Simulation summary

cubic ordered Mg0.75Hg0.25S [P-43m]
functional: HSE06 hybrid DFT
calculated min. direct gap: 3.02 eV
calculated band gap with SOC: 2.98 eV